Compound  System  Method  Mo-O Wiberg bond order (bond to the leaving group)  Intrinsic atomic orbital charge on the central Mo [e]  Intrinsic atomic orbital charge on the leaving O [e]
MoO3 model cluster MoO2(OH)-OMoO2OH at the second intermediate of its molybdenum–oxygen bond cleavage by H2SO4 in aqueous medium  3 further explicit waters, etchant at 1 mol/L, its parts already together, a path on which the metal first binds the new group; at this point: with the bond whole and a new group other than water on the metal  ωB97M-V/SMD//B3LYP-D4  0.21  1.88  -0.81